First-principles data

## amorphous InGaZnO_x (In/Ga/Zn molar ratio 2/1/3), O atom (bonded to 2 In and 2 Zn; to 2 In and 1 Zn without the defect; 3.13 Å from the defect) at an O vacancy holding one H (charge -1; as H on metal; the missing O was bonded to 2 In and 2 Zn; nearest metals Zn at 1.9 Å, In at 1.9 Å, Zn at 2.3 Å, In at 2.6 Å and Zn at 3.7 Å)
DFT (r2SCAN) results
remark: such values missed their lab check; a learned potential made the glass; it may ionize in a larger cell; metals trap two of the electrons, and in HSE06 such forms are almost never as stable as charge +1; the sign means little, as η is near 1
quadrupole coupling C_Q of ¹⁷O: -3.32 MHz
field-gradient asymmetry η: 0.98